First-principles data

- orthorhombic Ba₂HOBr [Cmme, orthorhombic]: r²SCAN+rVV10 electron band mass 0.78 m₀
- monoclinic PuInK₂Cl₆ [P2₁/c, monoclinic]: r²SCAN+rVV10 magnitude of the Pu spin magnetic moment with spin-orbit coupling 4.53 μB, net μ_spin (SOC) 4.85 μB per formula unit
- Li3Er2BiS6 [C2/m]: r²SCAN electron DOS mass m_de 1.1 m₀, CB effective density of states at 300 K 2.7e+19 cm⁻³, energy offset of the second conduction band from the first 0.27 eV, m_h* 1.0 m₀, density of states effective mass of holes 3.0 m₀, effective valence band density of states (300 K) 1.3e+20 cm⁻³
- trigonal Cu₂SrCs₃Br₉ [P3̄m1, trigonal]: r²SCAN+rVV10 shifted to the HSE06 gap index of refraction at 589 nm for light polarized perpendicular to the c-axis 1.14, n (E ∥ c, λ = 589 nm) 1.72
- tetragonal Al₂Cu₉La [I4₁/amd, tetragonal]: r²SCAN DOS(E_F) 0.50 per eV per atom
- orthorhombic BaH₂At [Fmmm, orthorhombic]: r²SCAN+rVV10 shifted to the HSE06 gap direct optical absorption onset E_onset at 1 μm⁻¹ 4.25 eV, calculated onset energy in excess of the band gap E_g 0.57 eV, direct optical absorption onset E_onset at 10 μm⁻¹ 4.42 eV, 589 nm absorption coefficient due to k-conserving transitions 0.00 per μm, ideal solar conversion efficiency of a 0.5 micron thick PV cell without phonon-assisted absorption 0.0 %
- orthorhombic ReNa₅N₄ [Pmmn, orthorhombic]: r²SCAN shifted to the HSE06 gap direct optical absorption onset E_onset at 1 μm⁻¹ 3.50 eV, calculated onset energy in excess of the band gap E_g 0.36 eV, direct optical absorption onset E_onset at 10 μm⁻¹ 3.89 eV, 589 nm absorption coefficient due to k-conserving transitions 0.00 per μm, ideal solar conversion efficiency of a 0.5 micron thick PV cell without phonon-assisted absorption 1.2 %
- tetragonal ScBaS₂F [P4/mmm, tetragonal]: r²SCAN energy separation ΔE to the next valence band 1.18 eV
- cubic RhSrF₆ [Fm3̄m, cubic]: r²SCAN volumetric mass density 3.15 g/cm^3
- MgGe2O5 [C2/c]: r²SCAN shifted to the HSE06 gap static refractive index n(0) 1.81, high-frequency dielectric constant 3.27, refractive index at 589 nm 1.83, double refraction at long wavelengths 0.028, Δn(589 nm) 0.030, constringence 50
- orthorhombic NbNaKOF₅ [Pna2₁, orthorhombic]: r²SCAN second-order elastic constant C44 18.0 GPa, second-order elastic constant C55 10.3 GPa, second-order elastic constant C66 21.5 GPa
- orthorhombic Ag₃MgSc₄ [Pmmm, orthorhombic]: r²SCAN electric field gradient V_zz at Mg -0.63 ×10²¹ V/m², EFG asymmetry (Mg) 0.56, Mg quadrupolar coupling constant C_Q (absolute value) 3.02 MHz, frequency of the uppermost Mg NQR line 0.858 MHz
- CuAgAl [I4mm]: r²SCAN average Bader volume per Cu atom 15.4 Å^3, average Bader volume per Ag atom 19.0 Å^3, average Bader volume per Al atom 8.6 Å^3
- rhombohedral ZnAuAgSr [R3m, rhombohedral]: r²SCAN unscreened plasma frequency 5.86 eV, v_F,rms 8.88 ×10⁵ m/s, ρ·λ 13.6 ×10⁻¹⁶ Ω m², plasma frequency along the direction where it is lowest 3.62 eV, maximum plasma energy ħω_p 6.71 eV, best-axis ρλ 10.9 ×10⁻¹⁶ Ω m²
- La2ZnRhO6 [R-3]: HSE calculated band-gap energy 1.40 eV
- monoclinic Mg₂La₆Ca [C2/m, monoclinic]: r²SCAN formation enthalpy -0.04 eV/atom
- rock-salt InAs: r²SCAN L* (CIELAB colour) 81, a* coordinate in CIELAB color space -2, colour coordinate b* -7, C*_ab 8
- monoclinic GaMg₂Ba₂ [C2/c, monoclinic]: r²SCAN DOS(E_F) 0.55 per eV per atom
- C12H10Dy2O16 [P-1]: r²SCAN+rVV10 electron DOS mass m_de 6.2 m₀, CB effective density of states at 300 K 3.9e+20 cm⁻³, energy offset of the second conduction band from the first 0.15 eV, m_h* 4.7 m₀, density of states effective mass of holes 6.9 m₀, effective valence band density of states (300 K) 4.5e+20 cm⁻³
- monoclinic IrCaNa₂Cl₈ [P2/m, monoclinic]: r²SCAN+rVV10 average Bader volume per Na atom 9.1 Å^3, average Bader volume per Ca atom 13.7 Å^3, average Bader volume per Ir atom 14.1 Å^3, average Bader volume per Cl atom 31.2 Å^3
- monoclinic IrNiCe₂ [P2₁/m, monoclinic]: r²SCAN formation enthalpy -0.58 eV/atom
- monoclinic Ga₂Pd₄Sr₃ [C2/m, monoclinic]: r²SCAN electric field gradient V_zz at Ga 8.27 ×10²¹ V/m², EFG asymmetry (Ga) 0.19, Ga quadrupolar coupling constant C_Q (absolute value) 34.2 MHz, frequency of the uppermost Ga NQR line 17.2 MHz
- Sr3TiTa4O15 [Pc]: r²SCAN average Bader charge of Sr 1.67 e, average Bader charge of Ti 2.34 e, average Bader charge of Ta 3.05 e, average Bader charge of O -1.30 e
- cubic AlNi₄Sc [F4̄3m, cubic]: r²SCAN Sc 3d contribution to N(E_F) in states per eV per Sc atom 0.36, Ni 3d contribution to N(E_F) in states per eV per Ni atom 0.76, Al 3p contribution to N(E_F) in states per eV per Al atom 0.47